Computed values

| crystal | system | theory | remark | gas-phase electronic energy component of the Gibbs free energy of activation at 25 °C [kJ mol⁻¹] | continuum solvation contribution to the Gibbs energy of activation at 25 °C [kJ mol⁻¹] | ZPE part of the Gibbs barrier (25 °C) [kJ mol⁻¹] | thermal enthalpy contribution to the Gibbs free energy of activation at 25 °C [kJ mol⁻¹] | −TΔS‡ at 25 °C [kJ mol⁻¹] |
|---|---|---|---|---|---|---|---|---|
| aqueous SiF3-Ge(GeH3)3 + HF2⁻ reaction (Si–Ge cleavage, SiGe cluster model) | 3 added explicit waters, c(etchant) = 1 mol/L, along the associative path | ωB97M-V/SMD//B3LYP-D4 | this method missed its lab check; rough, as its top isn't a saddle; ωB97M-V's barriers for Ge and SiGe are far above those from measured etch rates | -53.5 | 23.2 | 5.0 | 1.1 | 55.3 |
| aqueous-phase reaction of HF plus H3O⁺ with the yttrium silicate model cluster Y(OH)2(H2O)–OSi(OH)3 that breaks the Y–O bond | 3 additional explicit water molecules, 1 M preassociated etchant, incoming ligand binds to the metal first | ωB97M-V/SMD//B3LYP-D4 | this method missed its lab check; the metal has fewer neighbors than in many solids, so may react far more easily than its film; the metal may hold too few waters; ωB97M-V's barriers on metals are below measured ones; forms with a further bridge, which can be much lower, were left out | 36.5 | 6.2 | -1.4 | -4.3 | 9.2 |
| aqueous Si-O scission with F⁻ as the etching species (Si(OH)2F-OSi(OH)3 cluster for SiO2) | 1 extra explicit H2O, 1 M etchant, associative mechanism | ωB97M-V/SMD//B3LYP-D4 | this method missed its lab check; with so few waters the barrier may be far off | 58.7 | 15.0 | -5.7 | 0.0 | -1.2 |
| the aqueous oxidation of the Si-Si bond of Si(SiH3)(OH)2-SiH3 (a cluster model of silicon) by H2O2 | 2 further explicit waters, etchant at 1 mol/L, multistep oxidation | ωB97M-V/SMD//B3LYP-D4 | this method missed its lab check | 15.0 | 15.0 | 2.5 | -1.6 | 53.7 |
| the aqueous cleavage of the Zr-O bond of Zr(OH)3-OZr(OH)3 (a cluster model of ZrO2) by H3PO4 | 3 further explicit waters, etchant at 1 mol/L, a path on which the metal first binds the new group | ωB97M-V/SMD//B3LYP-D4 | this method missed its lab check; the metal has fewer neighbors than in many solids, so may react far more easily than its film; the metal may hold too few waters; ωB97M-V's barriers on metals are below measured ones; forms with a further bridge, which can be much lower, were left out | 57.1 | -0.6 | -2.4 | -0.4 | 0.9 |
| aqueous SiH2(GeH3)-GeH3 + HF reaction (Si–Ge cleavage, SiGe cluster model) | 1 extra explicit H2O, 1 M etchant, associative mechanism | ωB97M-V/SMD//B3LYP-D4 | this method missed its lab check; ωB97M-V's barriers for Ge and SiGe are far above those from measured etch rates | 186.3 | -95.7 | 4.1 | 2.2 | 37.1 |
| the aqueous cleavage of the Si-N bond of Si(NH2)3-NH2 (a cluster model of silicon nitride) by OH⁻ | 4 further explicit waters, etchant at 1 mol/L, associative path | ωB97M-V/SMD//B3LYP-D4 | this method missed its lab check; ωB97M-V's Si-N barriers are far below those from measured etch rates | -1.1 | -2.8 | 11.8 | -2.0 | 55.2 |
| attack by H2F3⁻(aq) on the SiON model cluster Si(NH2)2(OH)-OSiH3 with rupture of the Si–O bond | 3 added explicit waters, c(etchant) = 1 mol/L, along the associative path | ωB97M-V/SMD//B3LYP-D4 | this method missed its lab check; probably overstates the barrier, as another protonated group would leave first | 84.0 | 16.8 | -6.4 | -1.2 | 3.3 |